{"formula": "pyrochlore Lu₂Ti₂O₇", "experimental value": "density = 7290 kg/m³, or 7.29 g/cm³", "xc": "r²SCAN", "mass density [g/cm³]": 7.41, "atomization energy per atom [eV/atom]": 7.04}
{"formula": "orthorhombic W₂Si", "sg": "Fddd", "xc": "r²SCAN", "mass density [g/cm³]": 15.23, "energy above the convex hull of competing phases [meV per atom]": 1, "atomization energy per atom [eV/atom]": 7.03, "Fermi-level density of states [per eV per atom]": 0.39}
{"formula": "Sr2CuSb2O8", "sg": "C2/m", "xc": "r2SCAN+U", "mass density [g/cm³]": 5.46, "energy above the convex hull of competing phases [meV per atom]": 81}
{"formula": "orthorhombic KCu₂NbS₄", "sg": "Ama2", "xc": "r²SCAN", "mass density [g/cm³]": 3.40, "energy above the convex hull of competing phases [meV per atom]": -8, "atomization energy per atom [eV/atom]": 4.35}
{"formula": "trigonal Dy₂O₃", "sg": "P3̄m1", "experimental value": "Dy2O3 (Ia-3): density = 8.16 g/cm³", "xc": "r2SCAN+rVV10", "mass density [g/cm³]": 9.31, "energy above the convex hull of competing phases [meV per atom]": 27}
{"formula": "orthorhombic ZrRh", "sg": "Cmcm", "xc": "r²SCAN", "mass density [g/cm³]": 8.95, "energy above the convex hull of competing phases [meV per atom]": 20, "atomization energy per atom [eV/atom]": 6.42, "Fermi-level density of states [per eV per atom]": 0.70}
{"formula": "orthorhombic Ca₃Au₂Bi₂", "sg": "Cmmm", "xc": "r2SCAN+rVV10", "mass density [g/cm³]": 8.39, "energy above the convex hull of competing phases [meV per atom]": 31, "atomization energy per atom [eV/atom]": 3.62, "Fermi-level density of states [per eV per atom]": 0.30}
{"formula": "cubic ScIr₃B", "sg": "Pm3̄m", "xc": "r²SCAN", "mass density [g/cm³]": 15.05, "atomization energy per atom [eV/atom]": 7.02, "Fermi-level density of states [per eV per atom]": 0.42}
{"formula": "MnO2", "sg": "I4/m", "experimental value": "density = 4.21 g/cm³ (α)", "xc": "r2SCAN+U", "mass density [g/cm³]": 4.27, "energy above the convex hull of competing phases [meV per atom]": 8}
{"formula": "Mg4CdTe5", "sg": "R3m", "xc": "r²SCAN", "mass density [g/cm³]": 4.13, "energy above the convex hull of competing phases [meV per atom]": 2, "atomization energy per atom [eV/atom]": 2.89}
{"formula": "GaAl3As4", "sg": "P-43m", "xc": "r²SCAN", "mass density [g/cm³]": 4.10, "energy above the convex hull of competing phases [meV per atom]": 3, "atomization energy per atom [eV/atom]": 3.71}
{"formula": "hexagonal TaV₂C", "sg": "P6₃/mmc", "xc": "r²SCAN", "mass density [g/cm³]": 9.62, "energy above the convex hull of competing phases [meV per atom]": 174, "atomization energy per atom [eV/atom]": 6.55, "Fermi-level density of states [per eV per atom]": 1.04}
{"formula": "Y6NiSi2S14", "sg": "P3", "xc": "r²SCAN", "mass density [g/cm³]": 3.85, "energy above the convex hull of competing phases [meV per atom]": -13, "atomization energy per atom [eV/atom]": 5.30}
{"formula": "cubic Mg₃MnSe₄", "sg": "P4̄3m", "xc": "r2SCAN+rVV10", "mass density [g/cm³]": 3.57, "energy above the convex hull of competing phases [meV per atom]": 33, "atomization energy per atom [eV/atom]": 3.77}
{"formula": "trigonal MgNi₂Sn₂", "sg": "P3̄m1", "xc": "r²SCAN", "mass density [g/cm³]": 7.31, "energy above the convex hull of competing phases [meV per atom]": 11, "atomization energy per atom [eV/atom]": 3.75, "Fermi-level density of states [per eV per atom]": 0.22}
{"formula": "cubic Ge₃Sb₄O₁₂", "sg": "I4̄3d", "xc": "r²SCAN", "mass density [g/cm³]": 5.07, "energy above the convex hull of competing phases [meV per atom]": 8, "atomization energy per atom [eV/atom]": 4.54}
{"formula": "alpha-NaAlH₄", "experimental value": "density = 1.28 g/cm³ (tetragonal)", "xc": "r²SCAN", "mass density [g/cm³]": 1.32, "energy above the convex hull of competing phases [meV per atom]": -14, "atomization energy per atom [eV/atom]": 2.54}
{"formula": "cubic SrIrP", "sg": "P2₁3", "xc": "r²SCAN", "mass density [g/cm³]": 8.10, "energy above the convex hull of competing phases [meV per atom]": -138, "atomization energy per atom [eV/atom]": 5.23, "Fermi-level density of states [per eV per atom]": 0.209}
{"formula": "LiYB", "sg": "Cmcm", "xc": "r²SCAN", "mass density [g/cm³]": 3.08, "energy above the convex hull of competing phases [meV per atom]": 24, "atomization energy per atom [eV/atom]": 4.25, "Fermi-level density of states [per eV per atom]": 0.56}
{"formula": "orthorhombic Ca₄GaSn₃", "sg": "Pmm2", "xc": "r²SCAN", "mass density [g/cm³]": 4.14, "energy above the convex hull of competing phases [meV per atom]": 7, "atomization energy per atom [eV/atom]": 3.34, "Fermi-level density of states [per eV per atom]": 0.24}
{"formula": "ZnCrO4", "sg": "Cmcm", "xc": "r2SCAN+rVV10", "mass density [g/cm³]": 4.29, "energy above the convex hull of competing phases [meV per atom]": -58, "atomization energy per atom [eV/atom]": 4.61}
{"formula": "orthorhombic ZrMnSi", "sg": "Pnma", "xc": "r²SCAN", "mass density [g/cm³]": 5.94, "energy above the convex hull of competing phases [meV per atom]": -78, "atomization energy per atom [eV/atom]": 5.30, "Fermi-level density of states [per eV per atom]": 0.24}
{"formula": "M'-YTaO₄", "experimental value": "YTaO4 (M' monoclinic, P2/c): density = 7.55 g/cm³ (lightly doped phosphor)", "xc": "r²SCAN", "mass density [g/cm³]": 7.52, "energy above the convex hull of competing phases [meV per atom]": -65, "atomization energy per atom [eV/atom]": 7.44}
{"formula": "trigonal Sb₂S", "sg": "P3̄m1", "xc": "r2SCAN+D4", "mass density [g/cm³]": 5.52, "energy above the convex hull of competing phases [meV per atom]": 69, "Fermi-level density of states [per eV per atom]": 0.04}
{"formula": "monoclinic Gd₂Mo₃O₁₂", "experimental value": "Gd2Mo3O12 (phase not stated): density = 4.6 g/cm³", "xc": "r2SCAN+U", "mass density [g/cm³]": 5.63, "energy above the convex hull of competing phases [meV per atom]": -20}
{"formula": "ScNbTc", "sg": "P4/nmm", "xc": "r2SCAN+rVV10", "mass density [g/cm³]": 7.16, "energy above the convex hull of competing phases [meV per atom]": -15, "atomization energy per atom [eV/atom]": 6.17, "Fermi-level density of states [per eV per atom]": 0.54}
{"formula": "Fe13Ti7O30", "sg": "P1", "xc": "r2SCAN+U", "mass density [g/cm³]": 4.88, "energy above the convex hull of competing phases [meV per atom]": 10}
{"formula": "orthorhombic Li₄Ti₂O₅", "sg": "Cmmm", "xc": "r²SCAN", "mass density [g/cm³]": 3.34, "energy above the convex hull of competing phases [meV per atom]": 45, "atomization energy per atom [eV/atom]": 5.31, "Fermi-level density of states [per eV per atom]": 0.20}
{"formula": "orthorhombic Pd₂Tl", "sg": "Pnma", "xc": "r²SCAN", "mass density [g/cm³]": 13.30, "energy above the convex hull of competing phases [meV per atom]": 21, "atomization energy per atom [eV/atom]": 3.67, "Fermi-level density of states [per eV per atom]": 0.42}
{"formula": "rhombohedral Sb₃Se₂", "sg": "R3̄m", "xc": "r2SCAN+rVV10", "mass density [g/cm³]": 6.27, "energy above the convex hull of competing phases [meV per atom]": 68, "atomization energy per atom [eV/atom]": 2.88, "Fermi-level density of states [per eV per atom]": 0.58}
{"formula": "tetragonal Hf₅VSi₄", "sg": "P4/m", "xc": "r²SCAN", "mass density [g/cm³]": 10.15, "energy above the convex hull of competing phases [meV per atom]": 30, "atomization energy per atom [eV/atom]": 6.31, "Fermi-level density of states [per eV per atom]": 0.39}
{"formula": "trigonal SrZn₂Sb₂", "sg": "P3̄m1", "xc": "GGA-PBEsol", "mass density [g/cm³]": 5.81, "energy above the convex hull of competing phases [meV per atom]": 0, "Fermi-level density of states [per eV per atom]": 0.04}